Within HSE06 hybrid DFT, Mn substituting for Ru in RuCo2Al3 (P4/mmm) (1 in 4) is found to have a density of states within about 0.4 eV of the Fermi level of 0.286 states/eV per atom, a spin polarisation near the Fermi level of -10.25 %, a net spin moment of the cell of 8.168 μB and a largest spin moment on one atom of 3.856 μB. Au2 Mg1 Mn1 (110) (P4/mmm) (9.1 Å slab) was studied in r2SCAN meta-GGA, where its density of states within about 0.2 eV of the Fermi level equals 0.380 states/eV per atom, its spin polarisation near the Fermi level equals -11.65 % and its largest spin moment on one atom equals 4.326 μB.